Calculated properties

formula, symmetry, system, functional, remark, result
Nb3WMo4, P4/mmm, -, r2SCAN, -, formation energy -0.1 eV/atom
Ba2Sc2Sb2P, I4/mmm, "(100) surface, 4.9 Å slab", PBEsol, -, surface energy γ 0.7 J/m^2
Cu8Hg4Sn4Te15I, Cm, -, PBEsol, -, calculated E_LUMO − E_HOMO 0.000 eV
SnGe5, Pmm2, "Sb atom occupying a Ge lattice site (SbGe) (site 4 of 7), 1/20 substitution", r2SCAN-L, -, average DOS within approximately ±0.4 eV of the Fermi level 0.193 states/eV per atom
CdZn3SeTe3, R3m, "In atom occupying a Cd lattice site (InCd), 1/4 substitution", AM05, doubtful: it includes the strain energy of another functional's geometry, ΔE_sub 0.9 eV
Sr6RhGa2, P-62m, "(10-10) surface, 22.9 Å slab", PBEsol, -, average DOS within approximately ±0.2 eV of the Fermi level 0.779 states/eV per atom
Rb3KZn2Pb2, Pm, -, PBEsol, -, formation energy -0.1 eV/atom
LiN3, C2/m, -, HSE06, -, calculated largest eigenvalue gap in the neighborhood of the Fermi level 5.064 eV; calculated E_LUMO − E_HOMO 5.064 eV
In3Ga3SSe5, -, freestanding sheet, PBEsol, -, calculated largest eigenvalue gap in the neighborhood of the Fermi level 1.626 eV; calculated E_LUMO − E_HOMO 1.626 eV
Al3P2Sb, Imm2, "(100) surface, 12.1 Å slab", PBEsol, -, surface energy γ 0.8 J/m^2
CrSeBr, P3m1, "freestanding sheet, 1-layer-thick film", rMS-RPBEl, doubtful, electron affinity 3.8 eV
rocksalt PbTe, Fm-3m, "Ru atom occupying a Pb lattice site (RuPb), 1/16 substitution", r2SCAN, doubtful: two programs disagree under PBEsol, ΔE_sub 2.8 eV
AgInTiS3, Cmcm, -, HISS, -, effective mass of electrons 0.90 mₑ
SrRhF6, R-3m, "(11-20) surface, 7.2 Å slab", HISS, -, largest single-site spin moment (m_max) 0.703 Bohr magnetons
Y3Ir2In4, P-6, "neutral Y monovacancy (VY), 27-atom supercell", vdW-DF-cx, -, average DOS within approximately ±0.4 eV of the Fermi level 0.631 states/eV per atom
CsSnF3, Pnma, "(010) surface, 9.0 Å slab", PET-MAD-S 1.6 (machine-learned potential), -, surface energy γ 0.2 J/m^2
WSnS3Se, Pmm2, -, HSE06, doubtful: it includes the strain energy of another functional's geometry, formation energy -0.2 eV/atom
AuBiOS, Cmme, -, LDA, doubtful: it includes the strain energy of another functional's geometry, formation energy -0.8 eV/atom
MnFePd3Ni3, P4mm, -, LDA, -, average DOS within approximately ±0.4 eV of the Fermi level 0.949 states/eV per atom; near-EF spin polarization -26.94 %; largest single-site spin moment (m_max) 3.518 Bohr magnetons
Cd5Zn3Se6Te2, R3m, "In atom occupying a Zn lattice site (InZn) (site 1 of 3), 1/9 substitution", MACE-MPA-0 (machine-learned potential), -, ΔE_sub 0.5 eV
TaMo3Se7Cl, Amm2, close pair, MS0, doubtful: it includes the strain energy of another functional's geometry, pairwise interaction energy ΔE_int (positive = repulsive) 0.209 eV
HfNi2Cu, I4/mmm, "(100) surface, 5.6 Å slab", HSE06, -, calculated Eg 0.0 eV
AgCu5, Cmmm, "(010) surface, 16.4 Å film", HISS, -, calculated Eg 0.0 eV
AmI2, P21/c, "Se atom occupying an I lattice site (SeI) (3-fold site), 1/16 substitution", PBEsol, -, total spin moment per cell 55 Bohr magnetons; largest single-site spin moment (m_max) 6.581 Bohr magnetons